Computed values

compound  space group  system  functional  remark  result
Ru(0001), with a quarter layer of O in hcp hollows (2×2)  -  band of the skeletal bend at CH bonded to two C and Pt (mixed with the symmetric Pt-C stretch of CH3 bonded to Pt; the higher in wavenumber of 2 such; one mode per cell) at the reacting site after the step Pt(MeCp)Me3 → Pt(MeCp)Me2* + Me*, 1.0 nm² supercell  PBEsol  such values missed their lab check in r2SCAN+rVV10; the product may have lower forms  wave number (harmonic) 546 cm^-1
o-HfO2  #29  Ti substituting for Hf neighboring a H interstitial defect, charge -3, spin 1, about C1 symmetry, nucleus: Ti with 7 O at 2.18 to 2.41 Å, part of the defect and with the most spin  DD-PBE0 on HSE06 geometries  the electron may be partly the host's own  site spin magnetisation (Voronoi-cell integration) 1.665 electrons
O vacancy with added 2 F near the interface of SiO2 on Si0.75Ge0.25(001) strained to Si  -  at a depth of 5.6 Å in amorphous SiO2 from interface 1  HSE06  one site in one model; its depth differs with its charge; not checked against measurements  passivation reaction energy relative to F2 molecules, with the Fermi level at Si0.75Ge0.25 midgap (negative if exothermic) -9.51 eV; passivation reaction energy (negative if exothermic) from 2 HF, releasing H2 (Fermi level at mid-gap of Si0.75Ge0.25) -3.70 eV
In-Ga-Zn oxide (amorphous, 4:1:1 metal atomic ratio)  -  O atom (bonded to 3 In; 2.73 Å from the defect) at an O vacancy (charge 0; the missing O was bonded to 4 In; nearest metals In at 1.8 Å, In at 2.0 Å, In at 2.4 Å, In at 2.7 Å and In at 3.6 Å)  HSE06 on r2SCAN geometries  such values missed their lab check; a learned potential made the glass; it may ionize in a larger cell  ¹⁷O NMR quadrupolar coupling parameter C_Q 5.36 MHz
Ir(cyclo[CCH2CH2CHCHCH2CH2CH])(EtCp)* ⟶ Ir(EtCp)* + cyclo[CCH2CH2CHCHCH2CH2CH]* over iridium(211)  -  -  harmonic transition-state theory on r2SCAN+rVV10//rev-vdW-DF2  the same calculation in rev-vdW-DF2 missed its lab check on barriers; an adsorbate's ring lies on the surface, and has nearly left its metal; the saddle has no imaginary mode on a rigid slab  decadic logarithm of the forward rate coefficient in s⁻¹ at 200 °C 11.0; decadic logarithm of the forward rate coefficient in s⁻¹ at 300 °C 11.3; decadic logarithm of the forward rate coefficient in s⁻¹ at 400 °C 11.6; log10 of the backward rate constant in site⁻¹ s⁻¹ at 300 °C and unit coverages 6.6
corundum (Al2O3)  -  Os substituting for Al, charge +2, spin 3/2, about C3 symmetry, nucleus: Al with 6 O at 1.82 to 2.03 Å, 3.6 Å from the atom with the most spin, mean of 3 alike  PBEsol on HSE06 geometries  -  e²qQ/h of ²⁷Al 3.65 MHz; site spin magnetisation (Voronoi-cell integration) 0.006 electrons
RhCl(PF3)2 + HN(CH3)2 → Rh(N(CH3)2)(PF3)2 + HCl (protonolysis, gas phase)  -  -  collision-limit rate theory on r2SCAN-D4//ωB97X-D3(BJ)  the same calculation in ωB97M-V missed its lab check on rates; no saddle was found, and the real rate may be far lower; the pair may be trapped as a complex  upper-bound log₁₀[k∞(100 °C)/(cm³ molec⁻¹ s⁻¹)] -18.1; upper-bound log₁₀[k∞(200 °C)/(cm³ molec⁻¹ s⁻¹)] -16.5; upper-bound log₁₀[k∞(300 °C)/(cm³ molec⁻¹ s⁻¹)] -15.5; upper-bound log₁₀[k∞(400 °C)/(cm³ molec⁻¹ s⁻¹)] -14.8
bare (0001) face of beta-Si3N4  -  surface Si atom (bonded to 3 N, and to C of the adsorbate; 0.2 Å below the adsorbate-free surface's top heavy atom) beside reacted Ta(NMe2)5 (split into C8H23N4Ta (on N and Si), H (on N) and C2H6N (on Si)), adsorbed at a surface density of 0.67 × 10¹⁴ per cm²  HSE06 ΔSCF on r2SCAN+rVV10 geometries  its lab check passed, but had no case like this; the surface is metastable, as it has a lower form; other products may be lower  Si 2p3/2 BE (vs. E_vac of the adsorbate-free surface, one-point calibration to experiment) 106.25 eV; ΔBE(Si 2p3/2) vs. the substrate peak -0.56 eV
diffusion of the pair of substitutional B and a vacancy on Si sites in bulk MnP-type NiSi  -  -  r2SCAN  not checked against measurements  Em 0.87 eV
interstitial H near the interface of Al2O3 on cation-terminated In0.5Ga0.5As(001)  -  0.6 Å into the amorphous Al2O3 from interface 1, the upper cation-terminated (001) face of In0.5Ga0.5As against Al2O3, bonded to 1 O at charge +1, bonded to 1 O at charge -1  HSE06  one site in one model; the H stays a proton, with its electrons on the stack's own atoms  net spin moment of the cell at charge 0 1 μ_B; closest-neighbor bond length of the H atom, to O, charge state 0 0.965 Å; intrinsic atomic orbital charge, H atom, q = 0 0.38 e; max. Hirshfeld spin per atom (In, q = 0) 0.29 μ_B
YF3(010)  -  reaction Y* + 3 F* + 3 HBr(g) → Y vacancy + YBr3(g) + 3 HF(g) at a top Y atom (originally bonded to 8 F), 1.66 nm² cell  HSE06-D3(BJ)//r2SCAN+rVV10  r2SCAN+rVV10 missed its lab check on which materials etch  overall energy of reaction per atom etched 5.73 eV
aqueous conversion of [Zn(C5H7O2)2(H2O)2] (octahedral, singlet, ligand bound by 4 carbonyl O) to [Zn(C5H7O2)2] (tetrahedral, singlet, ligand bound by 4 carbonyl O)  -  balanced by liquid water; ligand, in any protonation state: acetylacetonate  ωB97M-V/SMD//B3LYP-D4 with no outer waters  not checked against measurements  standard Gibbs energy change at 25 °C 0.5 kJ mol⁻¹
SiO2(101) (α-cristobalite, 4.9 single silanols/nm²)  -  band of the bend of CH bonded to two C and Ir (mixed with the C-C stretch of CH2 bonded to two C; the 5th highest in wavenumber of 8 such; 2 modes per cell) at the reacting site after the step O-H* + Ir(EtCp)(cod) → O-Ir(cod)* + EtCpH (cod = 1,5-cyclooctadiene), 1.6 nm² supercell  r2SCAN+rVV10  such values missed their lab check in r2SCAN+rVV10; the product may have lower forms  harmonic vibrational frequency (intensity-weighted average) 988 cm^-1
zinc-blende ZnS  F-43m  Al on Zn's site next to a vacancy of Zn, charge -1, Cs symmetry, local vibrational mode: the 4th highest of 5 found about its light atoms, mostly of atoms other than the defect's Al, in a phonon gap  r2SCAN  its lab check passed, but had no case like this; the defect has a further local mode, which wasn't calculated  isotopic shift of the harmonic frequency on replacing ³²S with ³⁴S at one site 2.21 Å from the Al atom of the defect -2.8 cm^-1
diamond(111), with one H on each top C atom  -  etch step (*C)3CH + CH3(g) → (*C)3C• + CH4(g) (CH3• taking H), 0.88 nm² cell  r2SCAN+rVV10  its k-points omit Γ, so the gap may be too wide  vacuum-aligned HOMO level of the starting slab -3.98 eV; lowest unoccupied orbital energy of the initial slab on the absolute vacuum scale -0.59 eV; vacuum-referenced energy of the slab's highest occupied state after reaction and desorption of any volatile product -4.11 eV
loss of CO from adsorbed Co(CO)3(NO), giving Co(CO)2(NO)* and CO*, on Si-terminated CoSi2(111) already carrying 5.4 CH3 per nm²  -  1.12 nm² surface supercell  harmonic transition-state theory on rev-vdW-DF2  this method missed its lab check on clean surfaces' barriers; the surface itself rearranges; may be too fast, as any rise to the separated fragments isn't counted  decadic logarithm of the forward rate coefficient in s⁻¹ at 200 °C 4.2; decadic logarithm of the forward rate coefficient in s⁻¹ at 300 °C 5.6; decadic logarithm of the forward rate coefficient in s⁻¹ at 400 °C 6.5
a single Mn adatom on Ta(110) under 1.5% of biaxial compression  -  -  RPBE  the same calculation in r2SCAN+rVV10 missed its lab check on metal adatoms  energy change on adsorbing an isolated atom on the surface (negative if bound) -3.041 eV
NH2/OH/NH-terminated a-Si2N2O (1.7, 3.4 and 3.4 groups/nm², respectively)  -  etch step (*N)(*O)2Si(NH2) + HF(g) → (*N)(*O)2SiF + NH3(g) (HF replacing NH2), Si site, starting coordination 2 O (1.63, 1.64 Å) + 2 N (1.71, 1.72 Å), rupture of the 1.71 Å bond, lateral cell area 1.18 nm²  RPBE//r2SCAN+rVV10  r2SCAN+rVV10 missed its lab check on barriers; its edge-sharing tetrahedra may be unusually reactive; one patch of a glass that a learned potential made; one site of one small amorphous model; the surface is metastable, as it has a lower form  forward barrier from the adsorbed state 0.74 eV; TS energy relative to isolated reactants 0.13 eV; transition-state energy relative to the adsorbed products 1.31 eV
bare Al(111)  -  F atom (bonded to Al of the surface; one of 2 alike) of reacted XeF2 (split into Xe (with no bond to the surface) and 2 × F (on Al)), coverage 0.91 per nm²  RPBE ΔSCF on r2SCAN+rVV10 geometries  not checked against measurements; other products may be lower  F 1s BE shift (after adding the work function of the surface without adsorbates, reference: F attached to Xe in XeF2 vapor) -3.52 eV
RuF5 + H → RuF4 + HF reaction with all species adsorbed on Al/Ru-terminated RuAl(110)  -  -  optB88-vdW//rev-vdW-DF2  this method puts whole depositions too far uphill  reaction energy at infinite separation of the adsorbed species 0.23 eV
CH3N(CH)CH2CN(CH)CH3(ads) → CH3N(C)CH2CN(CH)CH3(ads) + H(ads) on the Co(0001) surface  -  -  rev-vdW-DF2  this method missed its lab check; the program warned about an electronic state  activation energy from the adsorbed reactant 0.09 eV
O vacancy near the interface of SiO2 on the polar faces of GaN  -  N-face (000-1) GaN/a-SiO2 interface 2, 1.4 Å into the SiO2  HISS  one site in one model; includes a wider rearrangement of the stack; the same calculation in HSE06 missed its lab check  +2/0 trap level above the GaN valence band edge 2.82 eV
H-terminated Ge(110) with one H per top-layer Ge atom  -  etch step Cl2(g) → Cl (on a further Ge) + Cl (on the site's own Ge and its neighbour Ge), with the surface's Ge-Ge and Ge-Ge parted (the first reaction of Cl2 near the Ge-Ge back bond of (*Ge)(*GeH)2GeCl), surface unit cell of 1.36 nm²  transition-state theory on rev-vdW-DF2//r2SCAN+rVV10  r2SCAN+rVV10 missed its lab check on barriers; another bond may react more easily  log10 r (r in s⁻¹ per free site) from the gas phase at 1 Torr, 25 °C -0.6; log10 r (r in s⁻¹ per free site) from the gas phase at 1 Torr, 250 °C 0.8; log10 r (r in s⁻¹ per free site) from the gas phase at 1 Torr, 600 °C 1.7; log10(k/s⁻¹) from the adsorbed state at 25 °C 5.3; log10(k/s⁻¹) from the adsorbed state at 250 °C 8.4; log10(k/s⁻¹) from the adsorbed state at 600 °C 10.0
Ga-Zn-O in the amorphous phase (Ga:Zn at. ratio 1:1)  -  Ga atom (bonded to 5 O; 2.83 Å from the defect) at an O vacancy with one H 4.0 Å away (charge -1; as H on metal; the missing O was bonded to 2 Ga and 2 Zn; the metals nearest to the vacant site are Ga at 1.3 Å, Zn at 1.8 Å, Zn at 2.1 Å, Zn at 3.2 Å and Zn at 3.4 Å)  LAK on r2SCAN geometries  such values missed their lab check; a learned potential made the glass; metals trap two of the electrons  quadrupole interaction constant C_Q of the ⁷¹Ga nucleus -21.8 MHz
bare hexagonal La2O3(0001)  -  etch step *OH + *OH → *O + H2O(g) (H2O forming from OH and a neighbouring OH; once the site has reacted with 2 HBr), 1.20 nm² supercell  RPBE//r2SCAN+rVV10  not checked against measurements; the initial surface may have a lower form  activation energy 1.22 eV
In-Ga-Zn oxide (amorphous, 1:4:1 metal atomic ratio)  -  O atom (bonded to 3 Ga; 3.80 Å from the defect) at an O vacancy (charge 0; the missing O was bonded to 2 Ga; nearest metals Ga at 1.7 Å, Ga at 1.7 Å, Zn at 2.7 Å, Ga at 2.9 Å and Zn at 3.1 Å)  LAK on r2SCAN geometries  such values missed their lab check; a learned potential made the glass  ¹⁷O NMR quadrupolar coupling parameter C_Q 4.66 MHz
amorphous Al2O3 between TiN(001) electrodes with 5.2 more O per nm²  -  Ti atom (bonded to 5 N at 1.94 to 2.14 Å and 1 O at 2.17 Å; bonded to the added O; 2.2 Å into the electrode from the electrode's other outer plane) at O on N's site (4.3 Å into the electrode from the electrode's outer plane) in a stack  LAK ΔSCF on r2SCAN geometries  atoms' shifts narrowly missed their lab check; one small model of the interface; the stack has a lower, rebuilt form  ΔEB(Ti 2p) relative to the same atom in the defect-free system 0.11 eV
alpha-BeO  -  Sb substituting for Be, charge state +3, free-carrier scattering neglected, defect concentration 1 × 10²⁰ cm⁻³, directionally averaged  r2SCAN + T-matrix and Boltzmann transport  this method missed its lab check on dopants that give free carriers; the defect's scattering is probably a little low; its structure depends on the supercell's size  lattice thermal conductivity suppression (1 − κL/κL,0) at 300 K 70 %; additional thermal resistivity at 300 K 6.7 m K/kW
amorphous In-Ga oxide (In:Ga = 3:1)  -  In atom (bonded to 5 O and 1 H; to 6 O without the defect; 2.28 Å from the defect) at interstitial H (charge -1; as H on metal; nearest metals Ga at 1.6 Å, In at 2.3 Å, In at 3.0 Å, Ga at 3.4 Å and In at 3.5 Å)  r2SCAN  not checked against measurements; a learned potential made the glass; usually not the lowest form at this charge; includes a lasting rearrangement of the glass; without the cell's charged background, about 0.2 eV higher per unit of positive charge; with the core hole its sign may differ  initial-state In 1s core-level shift (CLS) from the mean In binding energy in the defect-free film 0.17 eV; initial-state In 1s core-level shift (CLS) from the same atom's binding energy in the pristine structure 0.02 eV
gaseous CoCp(N2)  -  name: (cyclopentadienyl)(dinitrogen)cobalt  CCSD(T)//ωB97X-D3(BJ)  not checked against measurements  adiabatic ionisation potential (AIP) 6.96 eV; adiabatic electron affinity EA_ad 0.63 eV
WC  #187  migration of the P interstitial, P on the C site with that C atom displaced, fastest direction, in the (001) plane, 1 bar P2, dilute limit, no compound formation  r2SCAN+rVV10 + harmonic transition-state theory on rescaled r2SCAN geometries and vibrations  not checked against measurements; the small cell strains the interstitial, raising its energy; the small cell strains the saddle, raising its energy; the barrier within one plane is at rougher settings; one saddle of the network is mostly a move of host atoms, with an assumed prefactor; one hop wasn't confirmed by a DFT saddle, so a barrier may be higher  log10 permeability in atoms/(m·s) at 100 °C -80.0; log10 permeability in atoms/(m·s) at 400 °C -36.7; log10 permeability in atoms/(m·s) at 800 °C -16.6
polar orthorhombic (Pca21) HfO2 with Al on 12.5% of the cation sites and compensating vacancies on 3.12% of the O sites  -  film constrained in plane to the (001) net of the polar phase, biaxially strained by +2%, own lowest-energy orientation, alloy modeled by one Hf28Al4O62 SQS  LDA  not checked against measurements; the best-oriented polar phase is strongly distorted  shortest axis of the pseudocubic unit cell 4.889 Å; middle pseudocubic lattice parameter 5.035 Å; max(apc, bpc, cpc) 5.286 Å